Computed values

amorphous Si2N2O, reaction Si-O + H2O → Si-OH + H-O of one molecule with one Si-O bond, at one 1.61 Å bond picked as typical, with the attacked Si bonded to 3 O and 1 N, and the leaving O to 2 Si at an angle of 122° to the bond, in the product / r2SCAN+rVV10 (remark: a learned potential made the glass; other bonds change too; the attacked bond doesn't fully break) / distance between the attacked Si and the leaving O 1.74 angstrom / distance of the molecule's oxygen atom from the attacked silicon atom 1.84 angstrom / O(molecule)–H(transferred) distance 3.47 angstrom / leaving O–transferred H separation 0.99 angstrom
Si32P4O74 model of phosphosilicate glass with one phosphorus atom per eight silicon atoms, reaction Si-O + HBr → Si-Br + H-O of one molecule with one Si-O bond, in the pre-reactive complex for attack at Si in 4-fold O coordination, at a typical 1.62 Å bond to a leaving O that links 2 Si at an angle of 148° / r2SCAN+rVV10 (remark: the glass is a bond-switching model) / distance between the attacked Si and the leaving O 1.63 angstrom / distance of the molecule's bromine atom from the attacked silicon atom 4.07 angstrom / Br(molecule)–H(transferred) distance 1.43 angstrom / leaving O–transferred H separation 2.41 angstrom
OH-containing amorphous SiO2 (OH/Si molar ratio 1/6, cell composition Si36O75H6), reaction Si-O + HCl → Si-Cl + H-O of one molecule with one Si-O bond, after reaction at a typical 1.6 Å bond between the Si under attack (4 O neighbors) and the leaving O (2 Si neighbors, bond angle 150°) / r2SCAN+rVV10 (remark: the glass is a bond-switching model) / distance between the attacked Si and the leaving O 2.91 angstrom / distance of the molecule's chlorine atom from the attacked silicon atom 2.03 angstrom / Cl(molecule)–H(transferred) distance 3.77 angstrom / leaving O–transferred H separation 0.97 angstrom
porous methylated silica glass (SiCOH) containing two CH3 groups per three Si (modeled by Si27C18O45H54), reaction Si-O + H2 → Si-H + H-O of one molecule with one Si-O bond, after reaction at a typical 1.61 Å bond between the Si under attack (4 O neighbors) and the leaving O (2 Si neighbors, bond angle 143°) / r2SCAN+rVV10 (remark: the glass is a bond-switching model) / distance between the attacked Si and the leaving O 3.01 angstrom / distance of the molecule's attacking hydrogen atom from the attacked silicon atom 1.46 angstrom / distance between the attacking H of the molecule and the transferred H 2.65 angstrom / leaving O–transferred H separation 0.96 angstrom
organosilicate glass (SiCOH) with 25% of the bridging O atoms replaced by CH2 (Si32C16O48H32 supercell), reaction Si-O + HBr → Si-Br + H-O of one molecule with one Si-O bond, in the pre-reactive complex for attack at Si in 4-fold O coordination, at a typical 1.6 Å bond to a leaving O that links 2 Si at an angle of 158° / r2SCAN+rVV10 (remark: the glass is a bond-switching model) / distance between the attacked Si and the leaving O 1.60 angstrom / distance of the molecule's bromine atom from the attacked silicon atom 4.47 angstrom / Br(molecule)–H(transferred) distance 1.43 angstrom / leaving O–transferred H separation 3.88 angstrom
fluorinated silicate glass (SiOF) containing 7 at.% F (Si36F8O68 cell), reaction Si-O + H2 → Si-H + H-O of one molecule with one Si-O bond, after reaction at a typical 1.62 Å bond between the Si under attack (4 O neighbors) and the leaving O (2 Si neighbors, bond angle 142°) / r2SCAN+rVV10 (remark: the glass is a bond-switching model) / distance between the attacked Si and the leaving O 3.23 angstrom / distance of the molecule's attacking hydrogen atom from the attacked silicon atom 1.45 angstrom / distance between the attacking H of the molecule and the transferred H 3.17 angstrom / leaving O–transferred H separation 0.97 angstrom
glassy SiO2, reaction Si-O + HBr → Si-Br + H-O of one molecule with one Si-O bond, in the pre-reactive complex for attack at Si in 4-fold O coordination, at a typical 1.62 Å bond to a leaving O that links 2 Si at an angle of 128° / r2SCAN+rVV10 (remark: a learned potential made the glass) / distance between the attacked Si and the leaving O 1.64 angstrom / distance of the molecule's bromine atom from the attacked silicon atom 3.66 angstrom / Br(molecule)–H(transferred) distance 1.44 angstrom / leaving O–transferred H separation 1.66 angstrom
OSG (SiCOH) with one methyl group per Si atom (modeled as Si22C22O33H66), reaction Si-O + HBr → Si-Br + H-O of one molecule with one Si-O bond, at one 1.64 Å bond picked for a low transition state, with the attacked Si bonded to O at 1.62, O at 1.64, O at 1.65 and C at 1.84 Å, and the leaving O to 2 Si at an angle of 127° to the bond, in the product / r2SCAN+rVV10 (remark: the glass is a bond-switching model) / distance between the attacked Si and the leaving O 3.37 angstrom / distance of the molecule's bromine atom from the attacked silicon atom 2.27 angstrom / Br(molecule)–H(transferred) distance 2.32 angstrom / leaving O–transferred H separation 0.97 angstrom
amorphous ZrSiO4, reaction Si-O + H2O → Si-OH + H-O of one molecule with one Si-O bond, at one 1.64 Å bond picked for a low transition state, with the attacked Si bonded to 4 O, and the leaving O to 1 Si and 2 Zr at angles of 100° and 137° to the bond, in the product / r2SCAN+rVV10 (remark: a learned potential made the glass; other bonds change too; the attacked bond doesn't fully break) / distance between the attacked Si and the leaving O 1.84 angstrom / distance of the molecule's oxygen atom from the attacked silicon atom 1.75 angstrom / O(molecule)–H(transferred) distance 2.45 angstrom / leaving O–transferred H separation 0.97 angstrom
glassy Si4O5N2, reaction Si-O + NH3 → Si-NH2 + H-O of one molecule with one Si-O bond, at one 1.67 Å bond picked for a low transition state and for a low product, with the attacked Si bonded to 3 O and 1 N, and the leaving O to 2 Si at an angle of 91° to the bond, in the product / r2SCAN+rVV10 (remark: a learned potential made the glass; other bonds change too) / distance between the attacked Si and the leaving O 3.13 angstrom / distance of the molecule's nitrogen atom from the attacked silicon atom 1.74 angstrom / N(molecule)–H(transferred) distance 3.40 angstrom / leaving O–transferred H separation 0.97 angstrom
a-SiOC (9 at.% C, H-free, Si42C10O64 supercell), reaction Si-O + NH3 → Si-NH2 + H-O of one molecule with one Si-O bond, at one 1.68 Å bond picked for a low transition state and for a low product, with the attacked Si bonded to 3 O and 1 C, and the leaving O to 2 Si at an angle of 125° to the bond, in the product / r2SCAN+rVV10 (remark: the glass is a bond-switching model) / distance between the attacked Si and the leaving O 3.50 angstrom / distance of the molecule's nitrogen atom from the attacked silicon atom 1.72 angstrom / N(molecule)–H(transferred) distance 1.63 angstrom / leaving O–transferred H separation 1.00 angstrom
amorphous Al2SiO5, reaction Si-O + HF → Si-F + H-O of one molecule with one Si-O bond, at one 1.58 Å bond picked for a low transition state, with the attacked Si bonded to 4 O, and the leaving O to 1 Si and 1 Al at an angle of 142° to the bond, in the product / r2SCAN+rVV10 (remark: a learned potential made the glass; other bonds change too; the attacked bond doesn't fully break) / distance between the attacked Si and the leaving O 1.72 angstrom / distance of the molecule's fluorine atom from the attacked silicon atom 1.83 angstrom / F(molecule)–H(transferred) distance 3.16 angstrom / leaving O–transferred H separation 1.04 angstrom
organosilicate glass (SiCOH) with one methyl group to three Si (modelled as Si30C10O55H30), reaction Si-O + NH3 → Si-NH2 + H-O of one molecule with one Si-O bond, at one 1.62 Å bond picked as typical, with the attacked Si bonded to 4 O, and the leaving O to 2 Si at an angle of 137° to the bond, with the molecule beside it, before it reacts / r2SCAN+rVV10 (remark: the glass is a bond-switching model) / distance between the attacked Si and the leaving O 1.62 angstrom / distance of the molecule's nitrogen atom from the attacked silicon atom 3.74 angstrom / N(molecule)–H(transferred) distance 1.02 angstrom / leaving O–transferred H separation 2.98 angstrom
amorphous SiOCN (hydrogen content 11 at.%, cell composition Si40O40N18C10H14), reaction Si-O + HF → Si-F + H-O of one molecule with one Si-O bond, in the final state after cleaving one typical 1.62 Å bond of a 120° Si–O–Si bridge, attacked Si center with 3 O and 1 N ligands, leaving O linked to 2 Si / r2SCAN+rVV10 (remark: the glass is a bond-switching model; the attacked bond doesn't fully break) / distance between the attacked Si and the leaving O 1.80 angstrom / distance of the molecule's fluorine atom from the attacked silicon atom 1.66 angstrom / F(molecule)–H(transferred) distance 3.24 angstrom / leaving O–transferred H separation 0.99 angstrom